{"compound": "4H-SiC", "system": "Be incorporated on the Si sublattice, 4H polytype, charge -1, spin 1/2, on the hexagonal site of Si, about Cs symmetry, nucleus: Si with 4 C at 1.85 to 1.90 Å, 1.85 Å from the atom with the most spin, mean of 2 alike", "method": "r2SCAN on HSE06 geometries", "remark": "the isotropic part lacks core polarization", "isotropic ²⁹Si hyperfine parameter A_iso [MHz]": 25.7, "b(²⁹Si) (A∥ = a + 2b) [MHz]": 0.75}